DFT results

| Formula | Symmetry | System | Functional | Volume [Å³/atom] |
|---|---|---|---|---|
| AlIn₃Ta₆Zn₂ | I4mm, no. 107 | - | hybrid DFT (HSE06) | 17.7 |
| Ir₂Se₄Zn | Fd3̄m, no. 227 | - | DFT (r2SCAN) | 20.7 |
| BaCuAs2 | Cmcm | -0.5% biaxial strain in the (001) plane | DFT (r2SCAN) | 22.7 |
| TiPt2SSe5 | P3m1 | - | r2SCAN+rVV10 | 21.4 |